* AlF3, recoiling Al atom, α-AlF3 structure, bonded to 6 F, 176-atom cell at 0 K, kicked along [-0.28 1 -0.72 -0.28], 24° from pointing at a bonded neighbour, on a line that passes 0.8 Å from the F atom 1.6 Å ahead, one trajectory after a recoil of 74 eV: r²SCAN molecular dynamics kinetic energy of the primary knock-on atom at 3.43 fs 60.57 eV, kinetic energy of the primary knock-on atom at 4.96 fs 45.43 eV, kinetic energy of the primary knock-on atom at 7.29 fs 39.10 eV, kinetic energy of the primary knock-on atom at 10.62 fs 37.27 eV, kinetic energy of the primary knock-on atom at 16.15 fs 32.71 eV, kinetic energy of the primary knock-on atom at 24.46 fs 23.11 eV
* HfO2 (hafnium oxide), recoiling Hf atom, baddeleyite-type monoclinic phase, a < b < c, β = 99°, 7 O neighbours, 192 atoms at 0 K, PKA launched ≈3° from [-100], at 46° to the closest bond vector, impact parameter 0.9 Å to the O atom 3.4 Å along the path, one run with a 46.9 eV PKA: r²SCAN molecular dynamics kinetic energy of the primary knock-on atom at 92.2 fs 1.11 eV, kinetic energy of the primary knock-on atom at 137.99 fs 0.16 eV, kinetic energy of the primary knock-on atom at 206.23 fs 0.19 eV, kinetic energy of the primary knock-on atom at 311.58 fs 0.23 eV, kinetic energy of the primary knock-on atom at 463.56 fs 0.44 eV, kinetic energy of the primary knock-on atom at 694.85 fs 0.07 eV
* cubic GaSb (gallium antimonide) (#216), recoiling Sb atom, PKA coordinated by 4 Ga, 144-atom supercell, 0 K, recoil direction [0.32 -0.48 1], 26° from the direction to a bonded neighbor, impact parameter 1.2 Å with the Ga atom 2.4 Å ahead, single trajectory, PKA energy 11.9 eV: r²SCAN molecular dynamics kinetic energy of the primary knock-on atom at 861.16 fs 0.15 eV, kinetic energy of the primary knock-on atom at 1288.66 fs 0.15 eV
* hexagonal GaN (gallium nitride) (#186), recoiling Ga atom, wurtzite, knock-on atom bonded to 4 N, 192-atom cell, 0 K, recoil along [-0.52 1 -0.48 0.13] (41° from a bond direction), path passing 0.5 Å from the Ga atom 3.2 Å ahead, one 46.9 eV trajectory: r²SCAN molecular dynamics kinetic energy of the primary knock-on atom at 59.12 fs 0.85 eV, kinetic energy of the primary knock-on atom at 87.86 fs 0.14 eV, kinetic energy of the primary knock-on atom at 128.75 fs 0.44 eV, kinetic energy of the primary knock-on atom at 194.39 fs 1.53 eV, kinetic energy of the primary knock-on atom at 291.94 fs 0.27 eV, kinetic energy of the primary knock-on atom at 434.96 fs 0.22 eV
* InGaZnO4 (indium gallium zinc oxide), recoiling O atom, layered, ordered Ga/Zn sites, lattice constants b < a < c, 2 Ga + 2 Zn neighbours, 182 atoms, T = 0 K, PKA direction [0.54 1 0.46], 52° from the nearest bond direction, impact parameter 1.1 Å on the In atom 4.6 Å along the path, single run with E_PKA = 14.3 eV: r²SCAN molecular dynamics (remark: may be off, as a trajectory didn't conserve energy well) kinetic energy of the primary knock-on atom at 2.57 fs 13.60 eV, kinetic energy of the primary knock-on atom at 4.29 fs 12.53 eV, kinetic energy of the primary knock-on atom at 6.03 fs 11.37 eV, kinetic energy of the primary knock-on atom at 8.78 fs 10.14 eV, kinetic energy of the primary knock-on atom at 12.74 fs 8.81 eV, kinetic energy of the primary knock-on atom at 19.26 fs 5.72 eV
* MoS2 (molybdenum sulfide), recoiling Mo atom, 2H stacking, CN = 6 (S), 150-atom cell, 0 K, cell parameters from r2SCAN+rVV10, launched in the [0.69 0.31 -1 -0.51] direction, 31° off the nearest bond, miss distance 1.2 Å from the S atom 2.1 Å in front, one MD trajectory, 22.6 eV PKA: r²SCAN molecular dynamics kinetic energy of the primary knock-on atom at 6.38 fs 20.18 eV, kinetic energy of the primary knock-on atom at 9.98 fs 16.97 eV, kinetic energy of the primary knock-on atom at 13.95 fs 12.95 eV, kinetic energy of the primary knock-on atom at 20.81 fs 8.23 eV, kinetic energy of the primary knock-on atom at 30.35 fs 6.07 eV, kinetic energy of the primary knock-on atom at 46.3 fs 5.10 eV
* WS2 (tungsten sulfide), recoiling S atom, 2H polytype, 3 W bonds, 150-atom cell, 0 K, lattice relaxed with r2SCAN+rVV10, recoil direction [0.7 0.3 -1 0.48], 31° from a bond, straight path passing 0.8 Å from the S atom 4.4 Å ahead, single trajectory, initial kinetic energy 56.3 eV: r²SCAN molecular dynamics kinetic energy of the primary knock-on atom at 442.96 fs 1.39 eV, kinetic energy of the primary knock-on atom at 663.37 fs 0.17 eV, kinetic energy of the primary knock-on atom at 996.73 fs 0.19 eV
* Sb2Te3, recoiling Sb atom, tetradymite structure, bonded to 6 Te, 140-atom cell at 0 K, at r2SCAN+rVV10's lattice, kicked along [-0.49 -0.51 1 -0.26], 24° from pointing at a bonded neighbour, on a line that passes 1.3 Å from the Te atom 2.9 Å ahead, one trajectory after a recoil of 13.1 eV: r²SCAN molecular dynamics kinetic energy of the primary knock-on atom at 861.74 fs 0.03 eV, kinetic energy of the primary knock-on atom at 1289.24 fs 0.04 eV
* SiO2, recoiling Si atom, low-quartz structure, struck atom bound to 4 O, 0 K box of 180 atoms, launched with 35.7 eV of kinetic energy ca. 3° off the [10-10] direction and 50° off a direct hit on a bonded atom, O lying 4.0 Å ahead at a lateral offset of 1.0 Å, one simulation: r²SCAN molecular dynamics kinetic energy of the primary knock-on atom at 3.59 fs 30.41 eV, kinetic energy of the primary knock-on atom at 5.07 fs 27.45 eV, kinetic energy of the primary knock-on atom at 7.4 fs 24.63 eV, kinetic energy of the primary knock-on atom at 10.78 fs 22.15 eV, kinetic energy of the primary knock-on atom at 16.22 fs 17.25 eV, kinetic energy of the primary knock-on atom at 24.63 fs 9.26 eV
* BN (F-43m), recoiling B atom, bonded to 4 N, 184-atom cell at 0 K, kicked about 3° off [110], 38° from pointing at a bonded neighbour, on a line that passes 0.1 Å from the B atom 2.5 Å ahead, one trajectory after a recoil of 27.1 eV: r²SCAN molecular dynamics kinetic energy of the primary knock-on atom at 2.05 fs 23.89 eV, kinetic energy of the primary knock-on atom at 3.08 fs 20.36 eV, kinetic energy of the primary knock-on atom at 4.72 fs 15.69 eV, kinetic energy of the primary knock-on atom at 7.25 fs 11.37 eV, kinetic energy of the primary knock-on atom at 10.2 fs 6.48 eV, kinetic energy of the primary knock-on atom at 15.08 fs 3.26 eV
* Si3N4, recoiling N atom, β-Si3N4, PKA on a threefold axis and bonded to 3 Si, 182-atom supercell, 0 K, recoil direction ~3° from [10-10], 6° from the direction to a bonded neighbor, impact parameter 0.2 Å with the Si atom 1.7 Å ahead, single trajectory, recoil energy 46.9 eV: r²SCAN molecular dynamics kinetic energy of the primary knock-on atom at 294.29 fs 0.06 eV